Calculated properties

We ran DFT (r2SCAN) on B solute at the Rh Σ5(310)[001] STGB (fcc) (interstitial dopant, areal concentration 4.38×10¹⁸ m⁻²) and found that its min. B-Rh interatomic distance, d$_{min}$ is 2.10 Å, its Bader partial charge on the B solute is 0.19 e and its normal expansion relative to the clean grain boundary is 0.16 Å.